Relaxed structures from a DFT study of the Ga vacancy at the perfect screw dislocation in GaAs (F-43m)

They can include metastable forms and reference structures, such as a clean host or a free molecule. Learned potentials proposed many of the starting structures, and made any amorphous part.

The defect in the dipole's cell (As288Ga287, charge -1), relaxed in r2SCAN:
575
Lattice="21.2493 -19.6576 2.0034 20.655 19.6576 -2.0062 0 0 16.0337" pbc="T T T"
Ga 30.103 10.234 -0.972
As 13.834 9.354 -0.75
Ga 13.835 6.898 -0.673
As 27.784 9.438 -0.74
Ga 16.151 10.184 -0.605
Ga 23.125 10.256 -0.563
As 16.145 12.639 -0.581
Ga 25.429 13.548 -0.594
As 18.512 6.127 -0.496
As 25.478 6.167 -0.532
Ga 20.826 6.963 -0.473
As 20.809 9.42 -0.529
As 23.111 12.714 -0.512
Ga 18.457 13.478 -0.488
Ga 25.52 3.709 -0.351
As 23.205 2.881 -0.277
Ga 18.547 3.674 -0.339
As 18.429 15.931 -0.349
Ga 20.73 16.783 -0.31
Ga 16.43 0.385 -0.028
Ga 23.295 0.432 0.018
Ga 40.726 0.399 0.008
As 20.647 19.231 -0.04
As 14.187 -0.5 0.05
As 27.943 -0.323 0.135
Ga 5.782 0.48 0.11
Ga 30.218 0.614 0.242
As 25.718 -3.633 0.411
Ga 14.119 -2.951 0.39
As 5.684 2.921 0.384
Ga 36.001 3.613 0.406
Ga 28.037 -2.772 0.48
As 33.718 2.729 0.578
Ga 7.999 3.697 0.622
As 11.849 -3.88 0.696
As 8.005 6.163 0.736
As 30.384 -6.948 0.839
Ga 11.807 -6.296 0.775
Ga 31.292 6.956 0.899
As 10.326 9.408 0.984
As 31.287 9.413 0.979
As 9.455 -6.968 1.118
Ga 32.715 -6.209 1.139
As 32.731 -3.725 1.139
Ga 10.324 6.946 1.065
As 28.979 6.163 1.245
Ga 12.653 10.192 1.206
As 12.727 2.788 1.338
Ga 29.012 3.708 1.311
Ga 26.621 10.259 1.3
As 15.015 6.098 1.378
As 17.32 9.385 1.42
As 24.297 9.446 1.427
As 26.616 12.726 1.363
Ga 14.969 13.462 1.405
Ga 35.047 -2.915 1.531
Ga 7.037 -2.77 1.525
Ga 15.032 3.639 1.532
As 21.995 6.151 1.541
Ga 17.332 6.928 1.482
Ga 24.31 6.989 1.471
Ga 19.635 10.219 1.474
As 19.619 12.674 1.513
Ga 21.931 13.512 1.515
As 4.737 -3.647 1.579
As 26.705 2.866 1.648
As 10.711 -0.567 1.666
As 19.72 2.851 1.703
Ga 22.029 3.694 1.7
As 21.893 15.965 1.667
As 34.86 -0.496 1.867
Ga 12.945 0.372 1.928
As 17.508 -0.449 2.041
Ga 2.272 0.433 1.999
Ga 19.806 0.403 2
Ga 37.186 0.353 1.978
As 24.463 -0.381 2.067
As 6.955 -0.333 2.094
Ga 26.796 0.405 2.169
As 20.004 -16.809 2.285
Ga 22.305 -15.957 2.304
As 22.214 -3.682 2.307
Ga 17.57 -2.901 2.287
As 22.28 -13.502 2.444
As 19.925 -6.981 2.449
As 15.267 -3.749 2.41
Ga 24.522 -2.824 2.369
As 37.157 2.802 2.375
Ga 4.528 3.73 2.406
Ga 17.63 -12.738 2.49
Ga 24.589 -12.664 2.519
As 17.621 -10.279 2.544
Ga 19.934 -9.438 2.496
Ga 15.276 -6.203 2.543
Ga 22.236 -6.135 2.457
As 15.32 -13.578 2.585
As 24.584 -10.207 2.552
As 26.881 -6.913 2.615
As 29.132 -3.637 2.648
Ga 10.608 -2.915 2.616
Ga 26.895 -9.367 2.683
As 30.988 0.373 2.729
As 9.174 3.015 2.724
Ga 32.531 3.676 2.71
Ga 12.963 -9.478 2.759
As 12.965 -7.027 2.775
Ga 29.206 -6.122 2.793
As 32.48 6.128 2.828
Ga 30.108 10.237 3.04
Ga 31.471 -3.249 3.119
Ga 9.073 0.609 3.069
As 11.519 6.115 3.139
As 33.9 -7.008 3.18
Ga 8.285 -6.105 3.188
As 30.289 2.727 3.192
Ga 11.523 3.646 3.236
Ga 13.837 6.929 3.337
Ga 27.803 6.954 3.283
As 13.824 9.393 3.257
As 27.791 9.423 3.27
As 8.31 -3.633 3.36
Ga 16.146 10.203 3.403
Ga 23.122 10.247 3.444
As 16.131 12.66 3.426
Ga 25.426 13.537 3.404
As 36.196 -3.746 3.534
As 18.505 6.114 3.511
As 25.474 6.172 3.467
Ga 20.82 6.954 3.532
As 20.806 9.411 3.478
As 23.11 12.703 3.492
Ga 18.446 13.49 3.52
Ga 3.539 -2.839 3.642
As 16.221 2.814 3.597
Ga 25.515 3.716 3.618
Ga 38.5 -2.901 3.667
As 23.201 2.878 3.721
Ga 18.535 3.657 3.667
As 18.409 15.944 3.66
Ga 20.713 16.788 3.701
Ga 33.441 0.521 3.786
As 38.417 -0.455 3.928
As 3.382 -0.399 3.984
As 20.975 -0.424 4.023
Ga 16.268 0.374 3.983
Ga 23.265 0.424 4.013
Ga 40.715 0.396 3.991
As 20.622 19.237 3.975
As 13.938 -0.48 4.079
Ga 5.649 0.438 4.073
As 28.139 -0.257 4.162
As 23.476 -16.775 4.285
Ga 18.81 -16.009 4.323
As 18.736 -3.725 4.304
Ga 21.039 -2.874 4.28
Ga 18.758 -6.178 4.447
As 25.701 -3.64 4.425
Ga 14.075 -2.926 4.396
As 5.707 2.907 4.394
Ga 35.972 3.631 4.449
As 18.795 -13.548 4.473
As 25.758 -13.473 4.53
Ga 21.106 -12.702 4.458
As 21.099 -10.245 4.502
Ga 23.411 -9.4 4.541
As 16.449 -7.019 4.532
As 23.403 -6.945 4.487
Ga 14.154 -12.759 4.638
Ga 16.455 -9.473 4.565
Ga 25.715 -6.088 4.586
Ga 27.976 -2.664 4.562
Ga 28.071 -12.649 4.702
As 14.144 -10.308 4.711
As 28.07 -10.195 4.71
As 11.74 -3.664 4.682
As 33.651 2.862 4.672
Ga 7.995 3.837 4.681
Ga 11.754 -6.151 4.775
As 7.985 6.26 4.759
Ga 30.395 -9.408 4.936
As 30.387 -6.949 4.856
Ga 31.27 6.907 4.909
As 10.33 9.428 4.991
As 31.277 9.377 4.983
As 9.446 -6.954 5.135
Ga 32.714 -6.178 5.136
Ga 10.331 6.968 5.07
As 32.706 -3.709 5.2
As 28.987 6.008 5.201
Ga 12.646 10.238 5.217
Ga 26.611 10.262 5.294
As 12.723 2.738 5.376
Ga 28.988 3.476 5.363
As 15.012 6.08 5.379
As 17.319 9.382 5.42
As 24.293 9.438 5.433
As 26.601 12.721 5.369
Ga 14.953 13.505 5.406
Ga 7.057 -2.814 5.497
Ga 35.018 -2.832 5.493
Ga 15.031 3.613 5.547
As 21.99 6.149 5.546
Ga 17.329 6.921 5.488
Ga 24.305 6.979 5.476
Ga 19.636 10.218 5.478
As 19.623 12.676 5.513
Ga 21.937 13.516 5.517
As 4.744 -3.664 5.577
As 26.627 2.842 5.631
As 34.861 -0.394 5.74
Ga 9.04 0.556 5.676
As 19.717 2.849 5.706
Ga 22.026 3.693 5.697
As 21.905 15.972 5.663
Ga 26.682 0.373 5.949
Ga 37.185 0.367 5.928
As 17.503 -0.46 5.987
As 6.831 -0.391 6.023
Ga 2.264 0.434 6.041
Ga 19.79 0.398 5.972
As 24.375 -0.407 6.072
Ga 12.854 0.331 6.142
As 19.995 -16.813 6.29
Ga 22.298 -15.965 6.307
As 22.191 -3.696 6.325
Ga 17.558 -2.909 6.28
As 15.257 -3.762 6.391
Ga 24.493 -2.845 6.367
As 37.167 2.805 6.381
Ga 4.525 3.728 6.387
As 22.281 -13.508 6.451
Ga 17.622 -12.735 6.501
Ga 24.591 -12.663 6.528
Ga 19.928 -9.442 6.508
As 19.915 -6.987 6.464
Ga 15.269 -6.217 6.538
Ga 22.225 -6.146 6.469
As 15.311 -13.565 6.61
As 17.617 -10.278 6.558
As 24.585 -10.208 6.559
As 26.898 -6.92 6.62
As 29.222 -3.621 6.62
Ga 12.95 -9.494 6.734
Ga 26.902 -9.376 6.688
As 12.951 -7.035 6.721
As 9.171 2.872 6.655
Ga 29.212 -6.071 6.796
Ga 10.607 -3.015 6.829
Ga 32.399 3.659 6.818
As 31.59 -0.397 6.859
As 32.45 6.12 6.868
Ga 30.101 10.219 7.04
Ga 31.519 -2.778 7.146
As 10.697 -0.589 7.088
As 11.506 6.111 7.138
As 33.879 -6.951 7.206
Ga 8.264 -6.114 7.206
Ga 11.48 3.646 7.208
Ga 27.798 6.94 7.222
As 13.83 9.372 7.24
As 27.785 9.408 7.242
Ga 13.835 6.911 7.33
As 8.268 -3.655 7.398
As 30.124 2.812 7.405
Ga 16.145 10.203 7.4
Ga 23.127 10.254 7.449
As 16.134 12.661 7.412
Ga 25.43 13.546 7.415
As 36.161 -3.696 7.521
As 18.514 6.124 7.519
As 25.473 6.156 7.467
Ga 20.828 6.961 7.541
As 20.81 9.418 7.485
As 23.112 12.712 7.501
Ga 18.449 13.488 7.518
Ga 3.556 -2.832 7.639
As 16.247 2.818 7.613
Ga 25.5 3.699 7.635
As 18.421 15.942 7.647
Ga 38.474 -2.887 7.677
As 23.182 2.877 7.729
Ga 18.549 3.67 7.676
Ga 20.725 16.786 7.696
As 38.366 -0.44 7.928
Ga 33.67 0.302 7.879
As 20.634 19.236 7.942
As 3.481 -0.387 7.992
As 20.913 -0.424 8.036
Ga 16.435 0.381 7.989
Ga 23.203 0.429 8.015
Ga 40.671 0.399 7.996
As 14.191 -0.503 8.068
As 27.781 -0.383 8.078
Ga 5.784 0.48 8.124
As 23.468 -16.772 8.294
Ga 18.812 -16.002 8.328
As 18.713 -3.722 8.313
Ga 21.016 -2.873 8.289
As 25.686 -3.663 8.428
Ga 14.12 -2.954 8.406
As 5.686 2.921 8.399
Ga 35.954 3.614 8.442
As 18.797 -13.545 8.478
As 25.76 -13.473 8.54
Ga 21.106 -12.704 8.463
As 21.1 -10.248 8.509
Ga 23.412 -9.405 8.549
As 16.432 -7.014 8.543
As 23.401 -6.953 8.494
Ga 18.743 -6.177 8.456
Ga 27.995 -2.795 8.518
Ga 30.047 0.459 8.464
Ga 16.439 -9.471 8.576
Ga 25.713 -6.109 8.583
As 33.662 2.74 8.633
Ga 8.001 3.697 8.637
Ga 14.123 -12.747 8.656
Ga 28.067 -12.628 8.745
As 14.119 -10.283 8.723
As 28.072 -10.179 8.735
As 11.849 -3.885 8.712
Ga 11.805 -6.302 8.79
As 8.006 6.163 8.752
Ga 30.401 -9.395 8.948
As 30.397 -6.934 8.855
Ga 31.281 6.965 8.931
As 10.33 9.406 8.996
As 31.286 9.422 9.004
As 9.454 -6.979 9.132
Ga 10.326 6.946 9.08
Ga 32.7 -6.107 9.184
As 32.688 -3.635 9.234
As 28.942 6.246 9.245
Ga 12.661 10.184 9.208
Ga 28.95 3.823 9.333
Ga 26.624 10.25 9.293
As 12.73 2.788 9.354
As 15.016 6.1 9.383
As 17.318 9.389 9.425
As 24.299 9.442 9.438
As 26.618 12.719 9.367
Ga 14.975 13.46 9.415
Ga 7.037 -2.772 9.539
Ga 15.034 3.64 9.544
Ga 17.333 6.931 9.493
Ga 24.316 6.984 9.479
Ga 19.634 10.221 9.485
As 19.616 12.677 9.52
Ga 21.929 13.513 9.526
As 4.737 -3.649 9.591
Ga 35.014 -2.898 9.557
As 26.666 2.895 9.646
As 21.998 6.151 9.557
As 10.714 -0.568 9.682
As 19.719 2.851 9.724
Ga 22.026 3.695 9.715
As 21.89 15.967 9.675
As 34.91 -0.456 9.873
Ga 12.948 0.372 9.945
Ga 2.264 0.433 9.999
Ga 19.799 0.404 10.034
Ga 26.614 0.427 10.016
Ga 37.22 0.381 9.985
As 17.504 -0.449 10.068
As 24.34 -0.398 10.066
As 6.955 -0.336 10.107
As 19.996 -16.809 10.296
Ga 22.3 -15.959 10.317
As 22.19 -3.692 10.326
Ga 17.568 -2.902 10.308
As 15.266 -3.748 10.43
Ga 24.493 -2.839 10.367
As 37.171 2.821 10.384
Ga 4.529 3.728 10.419
As 22.278 -13.503 10.459
Ga 17.619 -12.742 10.506
Ga 24.589 -12.663 10.535
Ga 19.927 -9.443 10.512
As 19.915 -6.988 10.466
Ga 22.225 -6.144 10.472
As 15.306 -13.578 10.607
As 17.615 -10.283 10.561
As 24.588 -10.205 10.568
As 26.904 -6.904 10.629
Ga 15.275 -6.202 10.562
As 29.259 -3.618 10.637
Ga 10.609 -2.916 10.632
Ga 26.9 -9.357 10.7
As 9.174 3.012 10.74
Ga 32.484 3.653 10.748
Ga 12.961 -9.474 10.779
As 12.964 -7.023 10.793
Ga 29.233 -6.083 10.802
As 32.477 6.117 10.858
Ga 29.998 0.621 10.979
Ga 9.072 0.607 11.085
Ga 30.111 10.253 11.059
As 33.915 -7.026 11.173
Ga 8.286 -6.107 11.2
As 11.52 6.111 11.154
Ga 31.577 -2.898 11.304
As 30.14 3.027 11.295
Ga 11.523 3.643 11.251
Ga 13.842 6.917 11.348
Ga 27.783 7.014 11.3
As 13.832 9.375 11.263
As 27.784 9.467 11.288
As 8.31 -3.634 11.374
Ga 16.151 10.193 11.416
As 16.142 12.648 11.435
Ga 25.428 13.53 11.417
As 36.221 -3.747 11.532
As 18.506 6.118 11.526
As 25.474 6.182 11.488
Ga 20.824 6.956 11.549
As 20.807 9.413 11.492
Ga 23.125 10.245 11.459
As 23.109 12.703 11.506
Ga 18.453 13.486 11.535
As 16.223 2.818 11.616
Ga 25.503 3.724 11.63
Ga 38.521 -2.9 11.679
Ga 3.538 -2.842 11.653
As 23.198 2.885 11.747
Ga 18.538 3.661 11.689
As 18.423 15.941 11.674
Ga 20.724 16.789 11.717
As 38.472 -0.449 11.92
As 3.374 -0.4 11.991
As 27.916 -0.316 12.015
Ga 16.27 0.379 12.008
Ga 33.92 0.377 12.012
Ga 40.757 0.402 11.993
As 20.636 19.238 11.993
As 13.94 -0.477 12.1
As 20.983 -0.417 12.062
Ga 5.643 0.436 12.083
Ga 23.272 0.438 12.062
As 23.476 -16.775 12.295
Ga 18.822 -15.996 12.334
As 18.738 -3.721 12.326
Ga 21.041 -2.868 12.305
As 31.692 -0.566 12.28
As 25.692 -3.636 12.429
Ga 14.077 -2.922 12.415
As 5.704 2.904 12.408
As 18.8 -13.539 12.487
As 25.757 -13.475 12.545
Ga 21.11 -12.696 12.473
As 21.102 -10.239 12.517
As 23.407 -6.939 12.5
Ga 18.76 -6.175 12.466
Ga 27.996 -2.757 12.479
Ga 35.996 3.636 12.455
Ga 16.455 -9.471 12.583
Ga 23.415 -9.396 12.555
As 16.451 -7.016 12.55
Ga 25.721 -6.092 12.587
As 33.697 2.79 12.639
Ga 14.144 -12.755 12.657
Ga 28.07 -12.654 12.717
As 14.145 -10.303 12.731
As 28.071 -10.201 12.725
As 11.742 -3.657 12.7
Ga 7.992 3.831 12.697
Ga 11.756 -6.143 12.793
As 7.983 6.253 12.775
Ga 30.397 -9.419 12.95
As 30.405 -6.965 12.864
Ga 31.291 6.947 12.926
As 10.332 9.413 13.008
As 31.289 9.409 13.004
Ga 10.328 6.956 13.087
As 9.447 -6.941 13.153
Ga 32.76 -6.295 13.171
As 32.817 -3.883 13.216
Ga 12.665 10.169 13.248
As 28.968 6.181 13.265
Ga 26.609 10.27 13.327
As 12.721 2.739 13.393
Ga 28.968 3.723 13.362
As 15.011 6.081 13.399
As 17.32 9.379 13.439
As 26.599 12.727 13.392
Ga 14.982 13.447 13.438
Ga 7.054 -2.814 13.512
Ga 17.329 6.92 13.505
Ga 24.309 6.983 13.501
As 24.293 9.442 13.455
Ga 19.637 10.217 13.495
As 19.625 12.674 13.532
Ga 21.939 13.515 13.535
As 4.742 -3.669 13.59
Ga 35.082 -2.946 13.552
Ga 15.03 3.616 13.565
As 21.993 6.153 13.569
Ga 9.033 0.553 13.692
As 19.723 2.853 13.73
As 26.668 2.922 13.66
Ga 22.033 3.698 13.728
As 21.906 15.972 13.684
As 35.171 -0.498 13.879
As 17.514 -0.452 14.013
As 6.822 -0.392 14.037
Ga 19.805 0.404 14.01
Ga 37.405 0.38 13.99
Ga 26.822 0.488 14.035
As 24.497 -0.369 14.09
Ga 2.274 0.433 14.057
Ga 12.849 0.333 14.16
As 20.012 -16.808 14.298
Ga 22.31 -15.96 14.32
As 22.219 -3.673 14.341
Ga 17.564 -2.901 14.302
As 15.263 -3.753 14.41
Ga 24.528 -2.816 14.389
As 37.214 2.814 14.382
Ga 4.525 3.726 14.404
As 22.286 -13.504 14.466
Ga 17.632 -12.729 14.517
Ga 24.594 -12.662 14.544
Ga 19.937 -9.431 14.524
As 19.929 -6.974 14.48
Ga 22.241 -6.128 14.484
As 15.321 -13.561 14.623
As 17.625 -10.27 14.574
As 24.585 -10.207 14.574
As 26.893 -6.928 14.629
Ga 15.276 -6.207 14.556
As 29.208 -3.654 14.605
Ga 26.902 -9.384 14.701
As 12.958 -7.02 14.739
As 9.167 2.869 14.672
Ga 12.961 -9.475 14.751
Ga 29.212 -6.111 14.793
Ga 10.605 -3.013 14.846
As 31.739 -0.619 14.836
Ga 32.49 3.659 14.782
As 32.479 6.121 14.865
Ga 31.553 -3.034 15.081
As 10.692 -0.587 15.106
As 33.921 -7.043 15.23
Ga 8.263 -6.107 15.225
Ga 11.476 3.643 15.227
As 11.504 6.106 15.158
As 30.183 2.897 15.31
Ga 27.794 6.98 15.303
As 8.266 -3.65 15.416
As 36.214 -3.761 15.571
As 16.245 2.822 15.631
Ga 38.511 -2.904 15.706
Ga 3.558 -2.835 15.658
Ga 33.864 0.306 15.821
As 38.446 -0.459 16.006
As 3.48 -0.389 16.015
As 20.977 -0.411 16.056
As 23.47 -16.772 16.312
Ga 18.848 -15.986 16.341
As 18.73 -3.712 16.329
Ga 21.037 -2.861 16.308
As 18.813 -13.533 16.494
Ga 21.12 -12.692 16.479
As 21.109 -10.235 16.526
As 23.414 -6.936 16.51
Ga 18.754 -6.167 16.473
As 25.759 -13.475 16.557
Ga 16.45 -9.463 16.593
Ga 23.421 -9.393 16.565
As 16.442 -7.006 16.559
Ga 25.729 -6.09 16.592
Ga 14.144 -12.735 16.667
As 14.13 -10.273 16.737
Ga 28.065 -12.634 16.761
As 28.067 -10.186 16.751
Ga 30.398 -9.412 16.963
